Computed values

Compound; Symmetry; Method; Strength of the strongest infrared line in HSE06 [km/mol per formula unit]; Strength per volume of all the infrared lines in HSE06 [km/mol per Å³]; Share of the strongest infrared line in the strength of all, in HSE06 [%]; Highest vibration at Γ, without the longitudinal shift, in HSE06 [cm⁻¹]
Ni1 O4 Te1; P21/c; DFT-HSE06; 616; 62.85; 15; 797
Ag2 Mn1 O4 Zn1; P2/c; DFT-HSE06; 1262; 54.84; 24; 667
Cu2 Se1 Sn1 Te3 Zn1; P1; DFT-HSE06; 179; 3.76; 22; 211
Ag2 Ge1 Ni1 O4; P2/m; DFT-HSE06; 1345; 44.11; 32; 702